DFT results

formula; symmetry; system; theory; remark; result
bare NiAl(110); -; ordered monolayer of the carboxylic acid C7HF5O2 (R-COOH → RCOO* + ½ H2, R = pentafluorophenyl), 4.33 molecules per nm², 2 per cell; rev-vdW-DF2; "this kind of calculation missed its lab check; such changes were mostly too negative"; overlayer-induced change in work function ΔW -0.15 eV
Al7BN8; Cm; Cd on B's site, an ordered alloy; r²SCAN; -; "Bader charge on Cd for defect charge state q = 0 1.02 e; Bader charge on Cd for defect charge state q = -1 0.98 e"
Si substituting for Ni at the metastable form of the coincidence interface of NiAl(110) with N-terminated wurtzite AlN(000-1); -; most stable site, one solute atom per 0.93 nm², matched at 8:11 surface cells, rotated by 12.4°, AlN strained by 3.7% and -2.7%; r²SCAN; "an idealized interface, with no sites tried inside the AlN; the clean interface may be only metastable"; "d_min(Si-N) at the Si solute 1.85 Å; d_min(Si-Ni) at the Si solute 2.27 Å; Bader charge of the silicon solute 0.46 e; atomic volume of the Si solute (Voronoi) 13.6 Å3"
monoclinic Ga2O3; -; substitutional Se on the O site, on O bonded to 3 Ga at 1.91 Å on average, magnetization 0 μB per cell at charge +2 and 1 μB per cell at charge +1; DD-r2SCAN; "a lower electronic state was found; one charge is never the lowest (negative U); one vibration describes it poorly; from an extrapolated curve; such barriers missed their lab check, and real ones can be far lower"; electron capture barrier E_b (classical, CCD, initial charge state q = +2) 0.08 eV